Within r2SCAN, Se substituting for As in InGa5P4As2 (C222) (1 in 4) (remark: doubtful) is found to have a ΔE_sub of 0.69 eV.
Within r2SCAN, Pd substituting for Pt (4-fold site) in Y2FePt3Ge4 (P-4m2) (1 in 12) is found to have a ΔE_sub of 0.47 eV.
Within MS1, cobalt-site nickel in Zn3Co2Hf3 (P31m) (1 of 6 replaced) (remark: doubtful: it includes the strain energy of another functional's geometry) is found to have a ΔE_sub of -0.20 eV.
Within PBEsol, scandium-site niobium in C15 Ir2Sc (1 of 8 replaced) is found to have a ΔE_sub of 1.70 eV.
Within PBEsol, chlorine-site bromine (2-fold site) in MnKCl3 (I4/mcm) (1 of 24 replaced) is found to have a ΔE_sub of 0.39 eV.
Within PET-OMat-S (machine-learned potential), europium-site strontium in PtEuGe (P213) (1 of 8 replaced) is found to have a ΔE_sub of 0.12 eV.
I substituting for Te (site 3 of 4) in Mg3Zn5Se4Te4 (Pm) (1 in 8) was studied in TM (remark: doubtful: it includes the strain energy of another functional's geometry), where its ΔE_sub equals 1.07 eV.
Within r2SCAN-L, platinum-site tin (site 1 of 2) in AlPt2 (Pnma) (1 of 16 replaced) (remark: doubtful: it includes the strain energy of another functional's geometry) is found to have a ΔE_sub of 1.32 eV.
Molybdenum-site selenium in beta-MoZnO4 (1 of 4 replaced) was studied in PBEsol, where its ΔE_sub equals 6.01 eV.
Copper-site zirconium in chalcopyrite InCuTe2 (1 of 8 replaced) was studied in PBEsol (remark: doubtful), where its ΔE_sub equals 0.70 eV.
Platinum-site nickel (11-fold site) in Pt2Si (P31m) (1 of 18 replaced) was studied in HSE06, where its ΔE_sub equals 0.37 eV.
Within r2SCAN+D3(BJ)-ATM, lanthanum-site barium in GaPt3La2Si4 (C222) (1 of 6 replaced) (remark: doubtful: it includes the strain energy of another functional's geometry) is found to have a ΔE_sub of 1.66 eV.
Within LDA, carbon-site sulfur (site 2 of 4) in MoNbZr6C8 (C2/m) (1 of 24 replaced) (remark: doubtful: it includes the strain energy of another functional's geometry) is found to have a ΔE_sub of -1.37 eV.
Within MACE-MPA-0 (machine-learned potential), indium-site tin in InPt6Cr (P4/mmm) (1 of 4 replaced) is found to have a ΔE_sub of 0.10 eV.
Within r2SCAN+SOC, indium-site lead in InPdHf (P31m) (1 of 9 replaced) (remark: doubtful: it includes the strain energy of another functional's geometry) is found to have a ΔE_sub of 0.79 eV.
Si substituting for As in In4P2AsSb (I-42m) (1 in 4) was studied in r2SCAN, where its ΔE_sub equals 1.63 eV.
Bismuth-site cadmium (site 3 of 4) in Bi4Sb2S2Te7 (P1) (1 of 8 replaced) was studied in rVV10, where its ΔE_sub equals 0.29 eV.
Rb substituting for Na in NaSeAsS (Cc) (1 in 8) was studied in HSE06 (remark: doubtful: it includes the strain energy of another functional's geometry), where its ΔE_sub equals 0.14 eV.
Within r2SCAN, silver-site magnesium in AgRuLa2C (P4/mmm) (1 of 6 replaced) is found to have a ΔE_sub of 0.44 eV.
Within PBEsol, magnesium-site tin in Cu2ScMg (Fm-3m) (1 of 8 replaced) is found to have a ΔE_sub of -0.98 eV.
Hg substituting for Zn in CaScZn4 (F-43m) (1 in 16) was studied in r2SCAN-L (remark: doubtful: it includes the strain energy of another functional's geometry), where its ΔE_sub equals 0.30 eV.
Germanium-site palladium (site 1 of 3) in IrGe4 (P3121) (1 of 24 replaced) was studied in MACE-MPA-0 (machine-learned potential), where its ΔE_sub equals -0.27 eV.
Within LDA, silicon-site aluminum (site 2 of 5) in Ge6Si5C (Pm) (1 of 10 replaced) (remark: doubtful: it includes the strain energy of another functional's geometry) is found to have a ΔE_sub of 0.78 eV.
Within HSE06, palladium-site cadmium (site 1 of 2) in D022 Pd3Nb (I4/mmm) (1 of 27 replaced) is found to have a ΔE_sub of 0.94 eV.
Within HSE06+D3(BJ), sulfur-site selenium (site 1 of 4) in SnMo2WS8 (P-6m2) (1 of 24 replaced) is found to have a ΔE_sub of 0.47 eV.
Within optB88-vdW, silicon-site bismuth in Ta2Si (I4/mcm) (1 of 8 replaced) (remark: doubtful: it includes the strain energy of another functional's geometry) is found to have a ΔE_sub of 4.83 eV.
Within MACE-MPA-0 (machine-learned potential), Zn substituting for Ni in MnNiN2 (I-42d) (1 in 8) is found to have a ΔE_sub of 0.13 eV.
Zinc-site aluminum in In3ZnAsTe4 (P1) (1 of 4 replaced) was studied in PBEsol (remark: doubtful), where its ΔE_sub equals 0.46 eV.
Within mBEEF, germanium-site chlorine in GeAs2Te4 (R-3m) (1 of 4 replaced) (remark: doubtful: it includes the strain energy of another functional's geometry) is found to have a ΔE_sub of 0.51 eV.
Within MACE-MPA-0 (machine-learned potential), gallium-site aluminum in GaPd2La (R-3m) (1 of 8 replaced) is found to have a ΔE_sub of -0.19 eV.
Within r2SCAN+SOC, Te substituting for S in Pb4SSe3 (P-1) (1 in 4) (remark: doubtful: it includes the strain energy of another functional's geometry) is found to have a ΔE_sub of 0.45 eV.
Scandium-site hafnium in ScSi2 (C2/c) (1 of 16 replaced) was studied in PBEsol, where its ΔE_sub equals -0.32 eV.